Computed values

Calculations on Al segregated at the Σ9 (114)[1-10] symmetric tilt grain boundary in bcc W (0.85 nm² per solute atom) with DFT-PBEsol (remark: the same calculation in r2SCAN missed its lab check) yield a solute segregation energy to the lowest-energy site from a substitutional site in bulk W (negative if bound) of -0.63 eV.